Formula & Symmetry & Case & Method & Remark & ⁵⁹Co Fermi contact coupling constant [MHz] & Axial hyperfine interaction constant b for Co-59 (A∥ = a + 2b) [MHz] \\
\hline
rutile SnO$_{2}$ & - & Co dopant on a Sn site, charge +1, spin 1, about C2v symmetry, nucleus: Co with 6 O at 1.81 to 1.99 Å, part of the defect and with the most spin & DD-PBE0 on HSE06 geometries & transition-metal guests' couplings missed their lab check; the ground state is unsure; the orbital term is left out, and may be large & -73.2 & -64.3 \\
zircon-type HfSiO$_{4}$ & - & Co dopant on a Hf site, charge 0, spin 5/2, about Cs symmetry, nucleus: Co with 6 O at 1.98 to 2.12 Å, part of the defect and with the most spin & PBEsol on HSE06 geometries & transition-metal guests' couplings missed their lab check; the orbital term is left out, and may be large & -114 & 13.5 \\
cubic Y$_{2}$O$_{3}$ & Ia$\bar{3}$ & Co dopant on an Y site, charge +2, spin 3, on the Y site with 6 O at a mean 2.28 Å, about C1 symmetry, nucleus: Co with 4 O at 1.83 to 1.85 Å, part of the defect and with the most spin & DD-PBE0 on HSE06 geometries & transition-metal guests' couplings missed their lab check; a lower, rearranged state exists; the orbital term is left out, and may be large & -143 & 1.26 \\
w-AlN & - & Co dopant on an Al site, charge -1, spin 3/2, about C3v symmetry, nucleus: Co with 4 N at 2.02 to 2.03 Å, part of the defect and with the most spin & r²SCAN on HSE06 geometries & transition-metal guests' couplings missed their lab check; the orbital term is left out, and may be large; in a test radical the isotropic part was over 25% off the all-electron value & -93.7 & -4.52 \\
C & Fd-3m & Co on C's site, charge -2, spin 3/2, about Td symmetry, nucleus: Co with 4 C at 1.78 Å, part of the defect and with the most spin & HSE06 hybrid DFT & transition-metal guests' couplings missed their lab check; the orbital term is left out, and may be large & -56.4 & 0.00 \\